DFT results

cobalt antimony sulfide (CoSbS) (space group P2₁3) by r²SCAN => isochoric specific heat at 298 K 0.316 J/(g K)
ScAsO₃ (space group C2/c) by r²SCAN => isochoric specific heat at 298 K 0.569 J/(g K)